Simulation summary

Ru(Cd) in cadmium telluride (spin state with total moment 1 μB for defect charge +1 and 2 μB for defect charge 0, metastable form of the defect at charge 0) was studied in DD-r2SCAN (remark: a lower electronic state was found; from an extrapolated curve; such barriers missed their lab check, and real ones can be far lower), where its classical electron capture barrier at charge +1 from the configuration coordinate diagram equals 1.02 eV and its classical hole trapping barrier from configuration-coordinate potential energy curves, defect charge 0 before capture equals 0.19 eV.

Within r2SCAN on HSE06 geometries, the Fe(Ga)–Ca(Ga) center in beta-gallium oxide (C2/m, no. 12) (charge +1, spin 3/2, on the Ga site with 6 O at a mean 2.00 Å and the Ga site with 6 O at a mean 2.00 Å, about C1 symmetry, nucleus: Ca with 6 O at 2.14 to 2.35 Å, part of the defect, 3.13 Å from the atom with the most spin) (remark: the ground state is unsure) is found to have an eQV_zz/h for ⁴³Ca of -4.24 MHz and a Voronoi atomic spin population ρ of 0.004 electrons.

A (110)-oriented surface of cadmium sulfide (F-43m, no. 216) (relaxed 1×1 slab, Cd–S-terminated on both sides, thickness 18.7 Å, interlayer spacing 2.08 Å at the cleavage plane) was studied in r2SCAN meta-GGA (remark: may be a surface state), where its ionization energy from the highest occupied level equals 6.25 eV.

Cr(Ti) in antiferrodistortive strontium titanate (charge -1, spin 3/2, about C1 symmetry, nucleus: Cr with 6 O at 1.97 to 1.99 Å, part of the defect and with the most spin) was studied in r2SCAN on HSE06 geometries (remark: some of the distortion may be the host's own; its structure isn't quite that of the measured centre), where its Voronoi atomic spin population ρ equals 2.657 electrons.

Within HSE06 hybrid DFT, interstitial O near the interface of amorphous HfO2 on amorphous InGaZn4O7 (4.0 Å into the amorphous InGaZn4O7 from interface 2, bonded to 1 O at charge +2, bonded to 4 Zn at charge -2, Fermi level at the VBM of amorphous InGaZn4O7, against O2 molecules) (remark: one site in one model; not checked against measurements) is found to have a formation energy for a defect charge of 0 of 1.08 eV, a formation energy for a defect charge of -1 of 3.22 eV and a formation energy for a defect charge of -2 of 4.68 eV.

Au(Pb) in lead zirconate (Pbam, no. 55) (site 4h, CN = 8 (O), d_avg = 2.73 Å, growth conditions minimizing the defect's E_form, μ_Au − μ_Au(element) = 0 eV, μ_Pb − μ_Pb(element) = -1.39 eV) was studied in r2SCAN with HSE06 band edges (remark: not checked against measurements), where its formation energy in the +3 charge state with the Fermi level at the valence band maximum equals -0.01 eV, its formation energy in the +1 charge state with the Fermi level at the valence band maximum equals 0.98 eV, its formation energy in the 0 charge state with the Fermi level at the valence band maximum equals 2.63 eV, its formation energy in the -1 charge state with the Fermi level at the valence band maximum equals 3.56 eV, its formation energy in the -2 charge state with the Fermi level at the valence band maximum equals 6.58 eV and its formation energy in the -3 charge state with the Fermi level at the valence band maximum equals 8.76 eV.

An O atom (bonded to 2 Ga and 1 Zn; to 2 Ga and 2 Zn without the defect; 1.98 Å from the defect) at an O vacancy holding one H (charge +1; as H on metal; the missing O was bonded to 3 Ga; nearest metals Ga at 1.9 Å, Ga at 2.0 Å, Ga at 2.1 Å, Ga at 3.0 Å and Ga at 3.5 Å) in amorphous ternary oxide containing gallium and zinc in a mole ratio of 5 to 1 was studied in r2SCAN meta-GGA (remark: not checked against measurements; a learned potential made the glass; without the cell's charged background, about 0.2 eV higher per unit of positive charge; with the core hole its sign may differ), where its initial-state O 1s core-level shift (CLS) from the mean O binding energy in the defect-free film equals 0.59 eV and its defect-induced initial-state shift in the O 1s binding energy of the same atom equals 0.39 eV.

Within r2SCAN+rVV10 with HSE06 band edges, Al(i) in tellurium-I (remark: an unsure finite-size correction; a lower state may be missing; spin-orbit coupling matters here, and is left out; this method missed its lab check) is found to have a transition level (+/-) above Ev of 0.46 eV and a transition level (+/-) below Ec of 0.15 eV.

A C atom (bonded to 3 H and N; one of 6 alike) of intact adsorbed HfCp(NMe2)3 on Cu(100) (clean surface) (adsorbate coverage of 0.99 per nm²) was studied in r2SCAN+rVV10, where its shortest C–H bond equals 1.09 Å, its longest C–H bond length equals 1.10 Å, its d(C–N) equals 1.46 Å and its height h above the top non-H atom of the adsorbate-free slab equals 2.7 Å.

Co migration by the vacancy mechanism in ScAl (Pm-3m) (on Sc's site, paired with a vacancy of Sc, rich limits set by the pure elements or spontaneous vacancies, ignoring other compounds) was studied in PBEsol on r2SCAN geometries (remark: the same calculation in r2SCAN missed its lab check; the whole cell distorts, so it may depend on the cell's size; may not be converged with the cell's size; diffusion in real samples may be far faster), where its diffusion activation energy at the equilibrium vacancy concentration under Sc-rich conditions equals 2.64 eV and its diffusion activation energy at the equilibrium vacancy concentration under Al-rich conditions equals 1.71 eV.

Within HSE06 hybrid DFT, an O vacancy with added H near the interface of orthorhombic Hf0.5Zr0.5O2(100) on amorphous SiO2 (5.9 Å into the orthorhombic Hf0.5Zr0.5O2 from interface 1) (remark: one site in one model; not checked against measurements) is found to have a passivation reaction energy with H2 molecules as atom reservoir (exothermic if negative), Fermi level at midgap of orthorhombic Hf0.5Zr0.5O2 of -0.54 eV.

Within r2SCAN meta-GGA, the V(Zn)–Al(Zn) center in zinc telluride (charge -1, Cs symmetry, local vibrational mode: the highest of 3, mainly a stretch of Te-Al) is found to have a fraction of the mode's kinetic energy localized on the defect's Al atom of 0.88, a fraction of the mode's kinetic energy on a Te atom 2.60 Å from the defect's Al atom of 0.08 and a displacement angle θ relative to ⟨111⟩ (defect Al) of 13 deg.

Within r2SCAN with HSE06 band edges, Bi(Sc) in cubic scandium oxide (Ia-3, no. 206) (Wyckoff site 8a, coordination number 6 with O ligands, mean distance 2.12 Å, optimal growth conditions for this dopant, elemental-referenced chemical potentials -1.56 eV (Bi) and -8.01 eV (Sc)) (remark: not checked against measurements) is found to have a formation energy in the +2 charge state with the Fermi level at the valence band maximum of -2.76 eV, a formation energy in the +1 charge state with the Fermi level at the valence band maximum of -0.79 eV, a formation energy in the 0 charge state with the Fermi level at the valence band maximum of 1.04 eV, a formation energy in the -1 charge state with the Fermi level at the valence band maximum of 5.95 eV, a formation energy in the -2 charge state with the Fermi level at the valence band maximum of 10.81 eV and a defect formation enthalpy with the Fermi energy at midgap of 1.04 eV.

An ordered monolayer of the thiol C18H38S (R-SH → RS* + ½ H2, R = octadecyl) on bare Nb(110) (5.21 molecules per nm², 2 per cell) was studied in rev-vdW-DF2, where its number of gauche torsions along the tails, Ng equals 0 per cell, its average number of bonds between adsorbate and surface, Nb equals 4 per molecule and its mean d(S_mol–Nb_surf) equals 2.66 Å.

Within LAK on r2SCAN+rVV10 geometries, HfS2 (P-3m1) with N on 5.56% of the S sites (1.7×10²¹ cm⁻³) (bulk layered crystal, periodic array of neutral dopants, at the undoped r2SCAN+rVV10 lattice, no spin-orbit coupling) (remark: not checked against measurements) is found to have a number of delocalised holes introduced per dopant of 1.

the reaction Co(iPr-amd)2(g) + 4 SiH3Cl(g) → CoSi2(s) + 2 HiPr-amd(g) + 2 SiCl2(g) + 5 H2(g) (HiPr-amd: N,N'-diisopropylacetamidine, iPr-amd: N,N'-diisopropylacetamidinate) was studied in ωB97M-V with measured sublimation enthalpies and rev-vdW-DF2's formation energy of the solid (remark: this method missed its lab check), where its reaction enthalpy ΔH at T = 298 K equals -0.19 eV.

the AbC AbC-stacked HfSSe/HfSe2 heterobilayer with HfSSe on top, ordered Se-Hf-S from the bottom (bottom-up stacking notation, uppercase anions, strained into a commensurate 1×1 cell) was studied in rev-vdW-DF2 with spin-orbit coupling (remark: not checked against measurements), where its absolute Γ-point VBM position (referenced to the vacuum above) equals -5.378 eV, its fraction of the VBM probability density in layer 1 from the bottom equals 99 %, its fraction of the VBM probability density in layer 2 from the bottom equals 1 %, its M-point conduction-band minimum (CBM) measured from the upper-surface vacuum level equals -5.207 eV, its CBM weight on layer 1 from the bottom equals 46 % and its CBM weight on layer 2 from the bottom equals 54 %.

The Nb(Hf)–F(O) center in m-hafnium oxide (charge +1, spin 1/2, on the O site with 3 Hf at a mean 2.08 Å, about C1 symmetry, nucleus: Nb with 6 O at 1.99 to 2.21 Å and 1 F at 2.22 Å, part of the defect and with the most spin) was studied in DD-PBE0 on HSE06 geometries (remark: not checked against measurements), where its CQ(⁹³Nb) equals 97.9 MHz.

A Mo atom (bonded to 5 Cl, and to 3 Rh of the surface) of intact adsorbed MoCl5 on Rh(111) (clean surface) (adsorbate coverage of 1.01 per nm²) was studied in r2SCAN on r2SCAN+rVV10 geometries (remark: includes a rearrangement of the slab), where its Mo Bader charge (ground state) equals 1.58 e, its final-state partial charge on Mo from Bader analysis, including the charge of the core hole equals 1.13 e, its ground-state spin moment on the molybdenum atom equals 1.15 Bohr magnetons, its local spin moment of Mo in the presence of the core hole equals 0.07 Bohr magnetons and its adsorbate's uptake of Bader electrons in response to core ionisation (overstates the charge transfer) equals 1.24.

Within ωB97X-D3(BJ), the transition state of the gas-phase abstraction Nb((CH3)3CN)(N(CH3)2)3 + CH3 → Nb(CH3C(CH2)(CH3)N)(N(CH3)2)3 + CH4 (doublet path) is found to have an imag. freq. (abs. value) of 1840 cm^-1, an overall charge on the first reactant's atoms by Hirshfeld (stockholder) partitioning of 0.02 e and a summed atomic spin populations Σρ_spin of the reactant 1 fragment of 0.52.

Within r2SCAN with HSE06 band edges + a hydrogenic model with r2SCAN's band mass, K(i) in zincblende aluminum phosphide (F-43m, no. 216) (remark: a lower state may be missing) is found to have a donor level (+/0) above Ev of 2.23 eV and a donor level (+/0) below Ec of 0.05 eV.

An O atom (bonded to 1 In and 3 Zn; 3.93 Å from the defect) at interstitial H (charge -1; as H on metal; nearest metals Zn at 1.7 Å, Zn at 1.8 Å, Zn at 2.8 Å, Zn at 3.1 Å and In at 3.5 Å) in amorphous ternary oxide containing indium and zinc in a mole ratio of 1 to 1 was studied in HSE06 on r2SCAN geometries (remark: such values missed their lab check; a learned potential made the glass; usually not the lowest form at this charge), where its NQCC C_Q for ¹⁷O equals -2.20 MHz.

An In atom (bonded to 5 O at 2.06 to 2.30 Å) in amorphous ternary oxide containing indium and zinc in a mole ratio of 2 to 1 (quenched, defect-free, sample ID 7) was studied in r2SCAN meta-GGA (remark: such values missed their lab check, which had only other elements; a learned potential made the glass), where its C_Q (e²qQ/h) of ¹¹⁵In equals 214 MHz and its electric field gradient asymmetry parameter equals 0.61.

Within HSE06 on r2SCAN geometries, an O atom (bonded to 4 In at 2.14 to 2.32 Å) in amorphous In2O3 (defect-free, quenched sample 5) (remark: such values missed their lab check; a learned potential made the glass) is found to have a NQCC C_Q for ¹⁷O of -2.65 MHz.

Within TASK, near-interface H interstitial in Si2N2O/Si(001) (depth 2.7 Å in Si (interface 1), bonded to 1 N in charge state +1 and to 1 Si in charge state -1) (remark: one site in one model; its depth differs with its charge; the same calculation in HSE06 missed its lab check) is found to have a U_eff (q = 0) of -0.50 eV.

H2* → 2 H* on the (111) facet of NiSi, Ni/Si-terminated and precovered with 6.9 Cl per nm² (A = 1.16 nm²) was studied in harmonic transition-state theory on rev-vdW-DF2 (remark: this method missed its lab check on clean surfaces' barriers; DFT didn't follow the whole path), where its decadic logarithm of the forward rate coefficient in s⁻¹ at 200 °C equals 4.5, its decadic logarithm of the forward rate coefficient in s⁻¹ at 300 °C equals 5.5, its decadic logarithm of the forward rate coefficient in s⁻¹ at 400 °C equals 6.2 and its log10 of the reactive sticking probability at 300 °C, assuming no blocking by the layer equals -6.1.

Within HSE06 on r2SCAN geometries, a Zn atom (bonded to 4 O at 1.90 to 2.09 Å) in amorphous In-Ga-Zn oxide (In:Ga:Zn = 2:1:3) (defect-free, quenched sample 5) (remark: such values missed their lab check; a learned potential made the glass) is found to have a ⁶⁷Zn NMR quadrupolar coupling parameter C_Q of 25.6 MHz.

the gas-phase dissociation Co(EtCp)(OH) → Co(OH) + EtCp was studied in ωB97M-V//ωB97X-D3(BJ) (remark: not checked against measurements; spin-contaminated), where its dissociation energy at 0 K equals 3.42 eV.

gaseous Mn(CO)(CNMe) (name: carbonyl(methyl isocyanide)manganese) was studied in ωB97M-V//ωB97X-D3(BJ) (remark: not checked against measurements), where its IE_ad equals 5.03 eV.

the protonolysis reaction Pt(CH2CHCH2)2(g) + HBr(g) → Pt(CH2CHCH2)Br(g) + CH3CHCH2(g) was studied in ωB97M-V//ωB97X-D3(BJ), where its κ_Eck at 100 °C for the highest-lying TS equals 2.3, its κ_Eck at 200 °C for the highest-lying TS equals 1.6, its κ_Eck at 300 °C for the highest-lying TS equals 1.4 and its κ_Eck at 400 °C for the highest-lying TS equals 1.3.

a polar Pca2_1 Hf0.5Zr0.5O2(001) slab between the (110) faces of two tungsten electrodes shorted together (N = 8 cation planes, ordered solid solution, bcc W coherently strained to the film, abrupt single-domain slab, P measured from cubic Fm-3m fluorite, one monolayer of Pt in place of the top electrode's first plane) was studied in TASK on r2SCAN+rVV10 geometries (remark: not checked against measurements; an electrode reconstructed; such voltages were far off in lab checks, mostly with the wrong sign), where its internal bias voltage at zero displacement field (top minus bottom electron barrier height) equals 0.74 V.

The O atom (of those within 4 Å) whose 1s level changes most at an O vacancy (charge 0) in amorphous InGaZnO4 (cooled at 3 K/ps) was studied in LAK with a full core hole on r2SCAN geometries (remark: such values missed their lab check; a learned potential made the glass; some sites may ionize in a larger cell; some sites include a lasting rearrangement of the glass), where its centre of gravity of the oxygen K-edge absorption spectrum in the range 528–548 eV (broadened by 1 eV, calibrated to the experimental ZnO peak), mean for the 5 sites with 1 In and 2 Ga nearest neighbours equals 538.81 eV, its E_centroid (O K-edge XAS, 528–548 eV, 1 eV broadening, calibrated to expt. ZnO peak, avg. of the 6 sites bonded to 1 In + 1 Ga + 1 Zn) equals 538.59 eV, its site-averaged O K-edge onset shift ΔE_onset (31 sites, relative to the same atom in the defect-free cell) equals -0.37 eV, its defect-induced shift of the O K-edge XAS onset for the same atom (lowest of 31 sites) equals -1.11 eV, its ΔE_onset (O K-edge XAS, same atom with defect minus without, max over 31 sites) equals 0.23 eV and its site-to-site variation in the shift of the oxygen K-edge onset (1σ, 31 sites) equals 0.30 eV.